Computed values

O$_6$TeW in P3, #143 by HSE06 hybrid DFT => onset energy of strong light absorption (abs. coeff. 10/μm) 4.055 eV, reflectance at 589 nm 16.32 %, refractive index at a wavelength of 589 nm 2.356, extinction coefficient at 589 nm 0.000, refractive index at a wavelength of 193 nm 1.585, extinction coefficient at 193 nm 1.297
Co$_2$Ge$_3$Sc$_2$ in Cmcm, #63 by PET-OMat-S (machine-learned potential) => compression modulus 120 GPa
BeTe in F-43m by DFT-LDA => directionally averaged hole effective mass (harmonic mean) 0.271 m0
Co$_3$Cr$_2$Cu in P4/mmm, #123 by r2SCAN meta-GGA (remark: doubtful) => formation energy per atom 0.28 eV per atom